First-principles data

[HSE] Mg3HgTeSe3 (Amm2) (remark: doubtful: it includes the strain energy of another functional's geometry): energy of mixing from HgMg3Te4 and HgMg3Se4 in the Amm2 structure = 1.272 meV/atom